Computed values

GaAs, Zn_Ga-Ga_As associate, charge 0, spin 1/2, about Cs symmetry, nucleus: As with 4 Ga at 2.45 to 2.46 Å, 4.02 Å from the atom with the most spin, mean of 2 alike by DFT-HSE06 (remark: probably depends on the cell's size; the sign means little, as η is near 1) => ⁷⁵As nuclear quadrupole coupling constant 19.8 MHz, EFG asymmetry parameter η 0.94
amorphous Si₃N₄ surface with 4.3 F/nm² and 4.3 NH/nm², etch step (*N)2(*NH)SiF + HF(g) → (*N)(*NH)SiF2 + *NH (HF breaking the Si-N back bond (to *N)), cleavage of the 1.80 Å bond of the Si initially coordinated by F at 1.59 Å and N at 1.69, 1.80 and 1.84 Å, cell area 1.16 nm² by HSE06-D3(BJ)//r2SCAN+rVV10 (remark: r2SCAN+rVV10 missed its lab check on barriers; its edge-sharing tetrahedra may be unusually reactive; one patch of a glass that a learned potential made; one site of one small amorphous model; the surface is metastable, as it has a lower form) => activation barrier relative to the adsorbed reactants 1.29 eV, barrier height relative to the separated reactants 0.82 eV
shorted capacitor of polar (Pca21) Hf0.5Zr0.5O2 (001) on Ti-ended TiN(111) and under Al(111), 8 cation planes thick, ordered alloy, rock-salt TiN and fcc Al strained to fit the film, abrupt single-domain model, polarization counted from cubic fluorite, polarized toward the top interface by r2SCAN+rVV10 (remark: not checked against measurements; the top electrode is strained by up to 6.9%; an electrode reconstructed) => fraction of the bulk out-of-plane polarization retained at the center of the film 112 %
oxidation by aqueous H₂O₂ of the Si–Si bond in silicon modeled as a SiH₂(SiH₃)–SiH₃ cluster, with 1 more explicit water and 1 M etchant, oxidation over multiple steps by ωB97M-V/C-PCM//B3LYP-D4 (remark: this method missed its lab check) => free energy of activation ΔG_act (25 °C, max. rise from reactants or any prior minimum) 149.4 kJ/mol, log₁₀(k_TST/s⁻¹) per bond (25 °C, [etchant] = 1 M) -13.4
reaction HCHO* → HCO* + H* on Ir(111) precovered with 1.9 hfac per nm², 1.61 nm² cell, hfac: hexafluoroacetylacetonate by harmonic transition-state theory on rev-vdW-DF2 (remark: this method missed its lab check on clean surfaces' barriers; any barrier to entering the layer is left out; the saddle is mainly another motion than the bond's breaking) => log10 of the reactive sticking probability at 300 °C, assuming no blocking by the layer 0.0
the gas-phase ion-pair formation e⁻ + PMe2(NiPr2) → PMe2⁻ + NiPr2⁺ (rearranged) + e⁻ by PBE0-D3(BJ)//ωB97X-D3(BJ) (remark: not checked against measurements) => thermodynamic threshold (T = 0 K) 6.94 eV
F-43m InSb containing 9.0×10²⁰ cm⁻³ of C_In defects (6.25% of In sites), ordered neutral dopants, r2SCAN+rVV10 lattice parameters of the pristine host, spin-orbit coupling neglected by LAK on r2SCAN geometries (remark: not checked against measurements; its carriers are neither clearly free nor bound) => M_tot per dopant 0.33 Bohr magnetons, magnetisation projected onto the C atom 0.03 Bohr magnetons, magnetic moment μNN on the neighbors of C 0.11 Bohr magnetons
PF₃ adsorbed on Si-terminated IrSi(011) (axes b < a < c) with 16.5 Si per nm² adsorbed beforehand, surface cell area 1.57 nm² by rev-vdW-DF2 (remark: this method missed its lab check on clean surfaces) => binding energy to the surface (negative if bound) -0.31 eV